{"formula": "monoclinic AgBiNa2S4", "sg": "P2", "xc": "PET-OMAD-S (machine-learned potential)", "bulk modulus K [GPa]": 34}
{"formula": "rhombohedral Cd2S3Se2Zn3", "sg": "R3m", "case": "+2.4% axial strain in the [0001] direction", "xc": "PBE0", "theoretical smallest valence-to-conduction band gap at the same k-point [eV]": 2.819}
{"formula": "trigonal Cl6CsIrMg", "sg": "P312", "xc": "GGA-PBEsol", "ε(0)": 5}
{"formula": "B1 InN", "xc": "r2SCAN meta-GGA", "bulk modulus K [GPa]": 186, "measured": "bulk modulus 170 GPa (rocksalt)"}
{"formula": "orthorhombic CNZr4", "sg": "Cmmm", "xc": "HSE06 hybrid DFT", "remark": "doubtful: it includes the strain energy of another functional's geometry", "ΔHf [eV/atom]": -1.1}
{"formula": "MoCr4In", "sg": "F-43m", "case": "on the lattice of MoCr4Al", "xc": "GGA-PBEsol", "Poisson's ratio νH in the Hill approximation": 0.323, "isotropic aggregate VP [km s⁻¹]": 6.953, "polycrystalline shear wave velocity [km s⁻¹]": 3.553, "Debye temperature (elastic) [K]": 510.9}
{"formula": "orthorhombic CdHg3MgSe5", "sg": "C222", "xc": "MACE-MPA-0 (machine-learned potential)", "polycrystalline shear wave velocity [km s⁻¹]": 1.468, "Debye temperature (elastic) [K]": 157.8}
{"formula": "tetragonal CuHf2Ir3Si4", "sg": "P-4m2", "xc": "HSE06 hybrid DFT", "volume [A^3/atom]": 15}
{"formula": "NbNi2", "sg": "P63/mmc", "case": "-3% biaxial strain in the (0001) plane", "xc": "CHGNet 0.3.0 (machine-learned potential)", "strain energy Es [meV atom⁻¹]": 11.27, "average in-plane stress (σxx + σyy)/2 (tensile > 0) [GPa]": -5.167}
{"formula": "monoclinic O8RhSSe", "sg": "Cm", "case": "under 4 GPa", "xc": "rev-vdW-DF2", "longest O bond length in the first coordination shell [Å]": 1.983, "relative volume change [%]": -13.00}
{"formula": "Sn3Pb3S2Te4", "sg": "Pm", "case": "-1% uniaxial strain along [100]", "xc": "PET-OMat-S (machine-learned potential)", "strain energy Es [meV atom⁻¹]": 0.288, "uniaxial stress (+ tensile, − compressive) [GPa]": -0.292}
{"formula": "tetragonal As2KMg4P", "sg": "P4/mmm", "xc": "GLLB-SC", "theoretical smallest valence-to-conduction band gap at the same k-point [eV]": 2.753}
{"formula": "trigonal CoFe2", "sg": "P-3m1", "xc": "GGA-PBEsol", "atomic orbital magnetic moment (most magnetic element) [μ_B]": 0.053}
{"formula": "V7Co", "sg": "Im-3m", "xc": "HSE06 hybrid DFT", "theoretical band gap [eV]": 0.0}
{"formula": "tetragonal Al2Co3Zr", "sg": "P4/mmm", "xc": "DFT-LDA", "near-Fermi-level density of states (DOS, window half-width ≈ 0.2 eV) [states/eV per atom]": 0.590}
{"formula": "triclinic Cu2HgS2Se2Sn", "sg": "P1", "case": "under 1 GPa", "xc": "r2SCAN meta-GGA", "longest Sn bond length in the first coordination shell [Å]": 2.579, "relative volume change [%]": -1.500}
{"formula": "rhombohedral MnO6Sc2Ti", "sg": "R3", "xc": "r2SCANh", "magnetic moment [μB per atom]": 0.5}
{"formula": "orthorhombic BiLa4Te3", "sg": "Cmmm", "xc": "GGA-PBEsol", "near-Fermi-level density of states (DOS, window half-width ≈ 0.2 eV) [states/eV per atom]": 0.580}
{"formula": "SrCdW2O8", "sg": "I-4", "xc": "GAM", "volume [A^3/atom]": 14}
{"formula": "orthorhombic Ge3Y", "sg": "Cmcm", "xc": "HSE06 hybrid DFT", "ΔHf [eV/atom]": -0.5}
{"formula": "tetragonal Li4O5U", "sg": "I4/m", "xc": "SOGGA11", "volume [A^3/atom]": 9}
{"formula": "monoclinic GaO4Os", "sg": "P21/c", "case": "(100) in-plane biaxial strain of +1%", "xc": "v2-sregTM", "near-Fermi-level density of states (DOS, window half-width ≈ 0.4 eV) [states/eV per atom]": 0.551}
{"formula": "trigonal AsIn2N", "sg": "P3m1", "xc": "SevenNet-l3i5 (machine-learned potential)", "ΔHf [eV/atom]": 0.2}
{"formula": "trigonal Se2Te4W3", "sg": "P3m1", "case": "[1-100] axis strained by +1.6%, remaining dimensions unchanged", "xc": "rev-vdW-DF2", "harmonic mean of the directional hole effective masses [mₑ]": 0.651, "strain energy Es [meV atom⁻¹]": 2.726, "uniaxial stress (+ tensile, − compressive) [GPa]": 2.243}